Simulation summary

tetragonal RuIrCuAl(110) (P4mm, #99) (6.1 Å thick) was studied in HISS+SOC, where its N(E) within ~0.2 eV of E_F equals 0.387 states/eV per atom.
Within HSE06 hybrid DFT, rhombohedral Nb3Mo4 (R3m, #160) is found to have a N(E) within ~0.4 eV of E_F of 0.470 states/eV per atom.
Within MS-PBEl, C substituting for S in rock-salt CdS (Fm-3m) (1 in 16) (remark: doubtful) is found to have a net spin magnetic moment per cell of 2 μ_B and a max. atomic spin moment m_s of 0.512 μ_B.
K2TeBr4I2 (C2/m) was studied in DFT (PBEsol), where its harmonic average of the effective mass of holes over crystal directions equals 1.025 m0, its G_VRH equals 3.30 GPa, its Hill-averaged Young's modulus equals 8.99 GPa, its ν (Hill average) equals 0.363 and its polycrystalline longitudinal sound velocity equals 1.964 km s⁻¹.